## ordered Cd0.125Mg0.875S0.75Te0.25 (P3m1)
PET-OMat-S (machine-learned potential) results
E_f: -1.1 eV per atom